Computed values

We ran r²SCAN on BaGa7 (space group P4/mmm) and found that its heat of formation is -0.33 eV atom⁻¹.
When CoPTh (space group P-6m2) is calculated with r²SCAN, the solar absorption efficiency of a flat surface is 50 %, the plasmonic quality factor −ε1/ε2 at 633 nm is 0.00 and the spectral reflectance at 633 nm is 42 %.
When F6InRbSn2 (space group Fm-3m) is calculated with HSE06, the calculated Eg^dir is 2.35 eV.
When Er3Th (space group Pm-3m) is calculated with r²SCAN (remark: 4f moments left out; the magnetic order is undecided), the magnetic moment per atom is 0.14 μB/atom.
When BCl4K (space group I41/a) is calculated with r2SCAN+rVV10, the ρ is 2.15 g cm⁻³ and the atomisation energy per atom is 3.64 eV atom⁻¹.
When orthorhombic BH6N is calculated with at 0 K, r2SCAN+rVV10, the largest component of the clamped Pockels tensor is 4.36 pm/V, the maximum n³r (clamped) is 16.3 pm/V and the n³r^S/ε in the optimum orientation (ε ∥ applied field) is 3.78 pm/V.
When CsSbO2 (space group C2/c) is calculated with HSE06+D3, the calculated Eg^dir is 3.50 eV, the ρ is 5.28 g cm⁻³ and the E_hull (compound itself excluded from the hull) is -46 meV/atom.
When KLaS4Si (space group P21) is calculated with HSE06, the calculated Eg^dir is 3.82 eV.